Task: estimate the HSE result for a (110) slab of tetragonal Ag2SiAs2 (#122) (9.6 Å thick).
Answer: theoretical band gap Eg 1.57 eV

Task: estimate the HSE result for As substituting for Ta in L12 TaCo3 (Pm-3m) (1 in 8).
Answer: average DOS within approximately ±0.4 eV of the Fermi level 0.377 states/eV per atom

Task: estimate the rev-vdW-DF2 result for PtPd4Bi (C2/m) (remark: doubtful: it includes the strain energy of another functional's geometry).
Answer: E_f -0.06 eV atom⁻¹

Q: What does r2SCAN+rVV10 give for a P atom occupying a C lattice site (site 2 of 2) in orthorhombic Si4C3Ge (#25) (1 out of 12) (remark: doubtful: it includes the strain energy of another functional's geometry)?
A: The substitution energy is 0.74 eV.

Task: estimate the r²SCAN result for orthorhombic CaAg2SiSe4 (#23).
Answer: V/N 24.5 Å³/atom

Q: What does TASK give for Hf2ZrTiS8 (Pm)?
A: The harmonic average of the effective mass of holes over crystal directions is 0.386 mₑ.

Q: What does LAK give for a (001) slab of rock salt PbPo (9.9 Å thick) (remark: doubtful: it includes the strain energy of another functional's geometry)?
A: The specific surface energy is 0.20 J m⁻².

Q: What does r2SCAN+D3(BJ)-ATM give for a (010) slab of orthorhombic Na2PtS2 (#71) (6.6 Å thick)?
A: The ionization potential (IP) is 4.86 eV.

Q: What does GGA-PBEsol give for monoclinic CrCo5 (#8) (remark: doubtful)?
A: The magnetic moment is 0.74 μ_B/atom.

Task: estimate the GGA-PBEsol result for hP6-WB2.
Answer: average DOS within approximately ±0.2 eV of the Fermi level 0.122 states/eV per atom

Q: What does WC give for a (0001) film of FeCo4 (about 8 Å thick ({111} on the underlying cubic axes), with Pt for the outermost Co)?
A: The average DOS within approximately ±0.2 eV of the Fermi level is 0.845 states/eV per atom, the spin polarization near EF is -50.90 % and the highest spin magnetic moment among all atomic sites is 2.628 μ_B.

Task: estimate the BLYP result for Rb6Na2Au4Bi3Sb (Cm) (remark: doubtful: it includes the strain energy of another functional's geometry).
Answer: E_f -0.50 eV atom⁻¹

Q: What does GGA-PBEsol give for a neutral Sn vacancy (next to 3 Sb and 3 Se) in triclinic Sn6Sb2TeSe3 (#2) (pure-element reservoirs, 36-atom supercell) (remark: doubtful)?
A: The energy of formation is 0.92 eV.

Task: estimate the LDA (VWN) result for a (010) slab of orthorhombic VRh5 (#65) (11.2 Å thick) (remark: doubtful: it includes the strain energy of another functional's geometry).
Answer: specific surface energy 2.70 J m⁻²

Q: What does r2SCAN+SOC give for a (110) slab of tetragonal Sc3Pd2Zn (#123) (7.0 Å thick) (remark: doubtful: it includes the strain energy of another functional's geometry)?
A: The specific surface energy is 1.36 J m⁻².

Task: estimate the r²SCAN result for a Se atom occupying a Ru lattice site in cubic RuO2 (#205) (Se doping level: 6.25%).
Answer: average DOS within approximately ±0.4 eV of the Fermi level 0.495 states/eV per atom

Q: What does MACE-MPA-0 (machine-learned potential) give for Na2Sc2Ti3SnO12 (R3)?
A: The V/N is 11.5 Å³/atom.

Measurements on undoped ZnO (zinc blende, F-43m) find a band gap of 3.27 eV.
Q: What does DD-r2SCANH give for Ge substituting for Zn in ZnO (F-43m) (1 in 16)?
A: The theoretical maximum bandgap in the neighbourhood of the Fermi energy is 1.541 eV and the theoretical energy gap between occupied and unoccupied states is 1.007 eV.

Task: estimate the r2SCAN+SOC result for a (001) slab of monoclinic Pd4Au3Sn2 (#12) (8.4 Å thick).
Answer: work function φ 4.93 eV

Q: What does r2SCAN50+SOC give for a P atom occupying a N lattice site (site 2 of 5) in trigonal In3Ga3N5As (#156) (1 out of 20) (remark: doubtful)?
A: The theoretical maximum bandgap in the neighbourhood of the Fermi energy is 1.490 eV and the theoretical energy gap between occupied and unoccupied states is 1.490 eV.

Q: What does revM06 give for tetragonal AgFeI4 (#82) (remark: not the ground state)?
A: The highest spin magnetic moment among all atomic sites is 3.949 μ_B.

Task: estimate the r2SCAN+SOC result for a (001) slab of cubic BaAuGa (#198) (10.4 Å thick) (remark: doubtful: it includes the strain energy of another functional's geometry).
Answer: specific surface energy 0.79 J m⁻²

Task: estimate the GGA-PBEsol result for InLaGa (P-62m).
Answer: E_f -0.59 eV atom⁻¹

Q: What does GGA-PBEsol give for orthorhombic Sr3CaPd4P4 (#25)?
A: The V/N is 20.9 Å³/atom.